Calculated properties

With PBEsol ΔSCF on HSE06 geometries, we obtain for an Al atom (bonded to 1 O at 1.79 Å, 1 C at 1.99 Å and 2 Al at 2.57 to 2.59 Å; 1.2 Å from the defect's centre; 1.2 Å into the amorphous Al2O3 from the interface at the C face (000-1) of 4H-SiC) at an O vacancy (charge -1; spin moment 1 μB; 1.8 Å into the amorphous Al2O3 from the interface at the C face (000-1) of 4H-SiC) in a stack of Al2O3/4H-SiC(0001) (remark: atoms' shifts narrowly missed their lab check; one small model of the interface; the frozen core made Al's shifts 12% off in test molecules) an Al 2p core-level shift in the initial-state approximation, with respect to the same atom in the absence of the defect of -1.13 eV and a contribution of final-state screening to the aluminum 2p XPS shift compared with the same atom without the defect of -0.62 eV.